| Crystal | Space group | Case | Functional | Remark | Result |
|---|---|---|---|---|---|
| cubic ScAl | #221 | He diffusing interstitially | RPBE + harmonic transition-state theory on rescaled r²SCAN geometries and vibrations | not checked against measurements; most of the impurity would be trapped at vacancies, so a measured diffusivity would be lower | log10 of the diffusivity in m²/s (100 °C) -9.7; log10 of the diffusivity in m²/s (400 °C) -8.1; log10 of the diffusivity in m²/s (800 °C) -7.3; activation energy of diffusion (Arrhenius slope at 400 °C) 0.27 eV; log10 of the diffusion prefactor D0 in m²/s (400 °C) -6.1 |
| hydroxyl-covered (0001) face of alpha-Al2O3 with 15.3 bridged OH groups/nm² | - | band of the antisymmetric C-H stretch of CH3 bonded to C (mixed with the C-H stretch of CH2 bonded to two C; 2 modes per cell) at the reacting site after the step O-H* + Si(nPr)Cl3 → O-Si(nPr)Cl2* + HCl, A_cell = 1.4 nm² | DFT (PBEsol) | such values missed their lab check in r2SCAN+rVV10; the product may have lower forms | harmonic wavenumber (intensity-weighted mean) 2996 cm-1 |
| the reaction MoO2(acac)2* → MoO2(CH3C(O)CC(CH3)O)(acac)* + H* on Mo(110) precovered with 1.7 acac per nm² | - | 1.75 nm² cell, acac: acetylacetonate | harmonic transition-state theory on RPBE//rev-vdW-DF2 | the barrier may be too high, as the path starts above the reactants' lowest state; the layer rearranges into a higher form than its reference, and a lower one may exist; the search may have missed a lower arrangement of the layer; may be too fast, as any rise to the separated fragments isn't counted | log10 of the forward rate constant in s⁻¹ (200 °C) 4.8; log10 of the forward rate constant in s⁻¹ (300 °C) 6.4; log10 of the forward rate constant in s⁻¹ (400 °C) 7.5; log10 of the reaction probability per collision from the gas (300 °C, if the layer doesn't block it) -5.8 |
| P42/nmc-phase Hf0.5Zr0.5O2 whose cation sites are 12.5% Y and whose O sites are 3.12% vacant, the vacancies compensating the dopant | - | Hf14Zr14Y4O62 SQS supercell, one configuration, matched to the polar phase's (111) plane at 0% biaxial strain, own lowest-energy orientation | r²SCAN+rVV10 | this method missed its lab check; the tetragonal cell is distorted, and is tetragonal only on average | energy relative to the polar Pca21 film -21.2 meV per formula unit |
| amorphous InZnO_x (In/Zn = 1/2) | - | Zn atom (bonded to 3 O; to 4 O without the defect; 1.63 Å from the defect) at an O vacancy with one H 2.9 Å away (charge -1; as H on metal; the missing O was bonded to 1 In and 3 Zn; the metals nearest to the vacant site are Zn at 1.5 Å, Zn at 1.6 Å, Zn at 1.9 Å, In at 2.7 Å and In at 2.9 Å) | LAK on r²SCAN geometries | such values missed their lab check; a learned potential made the glass; metals trap two of the electrons, and in HSE06 such forms are almost never as stable as charge +1 | quadrupole coupling C_Q of ⁶⁷Zn 10.0 MHz |
| bilayer of H-MoSeTe (Se-Mo-Te from the bottom) on H-MoSeTe (Te-Mo-Se from the bottom) with its upper layer shifted 5/12 of the cell's long diagonal from AbA AcA stacking | - | sites lettered from the bottom, anions in capitals, AbA BaB is at 1/3 | r²SCAN+rVV10 | not checked against measurements | energy relative to AbA BaB stacking 9.78 meV per unit cell; interlayer spacing between the facing atomic planes 3.261 Å |
| 4H-SiC | - | Re at the Si position, 4H polytype, charge 0, spin 1/2, on the hexagonal site of Si, about Cs symmetry, nucleus: C with 3 Si at 1.86 to 1.87 Å and 1 Re at 2.01 Å, 2.01 Å from the atom with the most spin | HSE06 hybrid DFT | a mean over unlike nuclei or directions | principal ¹³C hyperfine value (smallest in size) -5.90 MHz; principal ¹³C hyperfine value (middle in size) -14.3 MHz; principal ¹³C hyperfine value (largest in size) -14.6 MHz; core-polarization part of the isotropic ¹³C hyperfine coupling -1.10 MHz |
| low-density amorphous structure of InGaZnO4 at 4.75 grams per cubic centimetre | - | O atom (of those within 4 Å) whose 1s level changes most at an O vacancy (charge +2) | LAK ΔSCF on r²SCAN geometries | not checked against measurements; a learned potential made the glass; without the cell's charged background, about 0.2 eV higher per unit of positive charge; some sites aren't minima in HSE06; some sites include a lasting rearrangement of the glass | core-level O 1s binding-energy shift (relative to its element's mean in the defect-free film, mean over the 6 sites where it's bonded to 1 In and 2 Ga) 0.74 eV |
| H3PO4-mediated scission of the Si–O bond of Si(CF3)(OH)2-OSiH3, a cluster model of a low-κ film or a silane monolayer, in water | - | plus 3 explicit H2O, etchant conc. 1 M, proceeding associatively | ωB97M-V/C-PCM//B3LYP-D4 | this method missed its lab check; the change with temperature is unreliable | log10 of the Eyring rate per bond in s⁻¹ (80 °C, 1 mol/L of etchant) 3.7; log10 of the Eyring rate per bond in s⁻¹ (160 °C, 1 mol/L of etchant) 3.3 |
| HfZrO4 | Pc | W on Hf's site next to a vacancy of Zr, polar orthorhombic phase, Hf and Zr in alternate (001) planes, charge -3, spin 1/2, about C1 symmetry, nucleus: Zr with 7 O at 2.04 to 2.25 Å, 3.47 Å from the atom with the most spin | r²SCAN on HSE06 geometries | hardly checked against measurements for such a metal; the isotropic part lacks core polarization; in a test radical the isotropic part was over 25% off the all-electron value | axial ⁹¹Zr hyperfine coupling b (A∥ = a + 2b) -0.62 MHz |
| orthorhombic MoN | #62 | Pd diffusing by the vacancy mechanism, Mo-site substitution plus Mo vacancy, b < c < a cell convention | r2SCAN meta-GGA | not checked against measurements; the perfect host can distort, which makes this less sure; a structure wasn't relaxed in its final electronic state; activation energies built on it missed their lab check | migration barrier (along [010]) 2.62 eV; upper bound on the migration barrier (in all three dimensions) 2.98 eV; top of the highest hop in which the guest moves (above the lowest guest-vacancy pair) 0.95 eV |
| Cs single atom on pristine GaSe monolayer, free-standing | - | where the adatom comes to rest | r²SCAN+rVV10 | - | Bader charge of Cs 0.88 e; shortest Cs-Se distance 3.55 Å |
| *HCHO → *HCO + *H on Ru(0001) predosed with fluorine to 11.8 atoms nm⁻² | - | lateral cell area: 1.02 nm² | optB88-vdW//rev-vdW-DF2 | not checked against measurements | reaction energy (each species adsorbed separately) 1.03 eV |
| CuAu-I ordered InGaAs2 | P-4m2 | Be on Ga's site next to a vacancy of As, In and Ga in alternate (001) planes (the real alloy is mostly random), charge +2, Cs symmetry, local vibrational mode: the 2nd highest of 3 | RPBE at r²SCAN's lattice | - | harmonic wavenumber (64-site cell, one k-point) 552 cm-1 |
| cubic Y2O3 | - | diffusion of Y-site Hf via Y vacancies, path: the lowest for long-range travel, charge -2 | DFT (PBEsol) | not checked against measurements | migration barrier 3.40 eV |
| aminated monoclinic HfO2(001) slab with 3.8 NH2 and 3.8 OH per nm², both in bridge sites | - | O atom (bonded to H and O; accepting an H bond from N, donating an H bond to O) of intact adsorbed H2O2, surface coverage 0.95 nm⁻² | PBEsol ΔSCF on r²SCAN+rVV10 geometries | not checked against measurements; the surface is metastable, as it has a lower form; less sure, as electrons probably drifted into a level that the hole pulls down | core-level O 1s binding-energy shift (relative to O bonded to H and O in gaseous H2O2) -3.32 eV |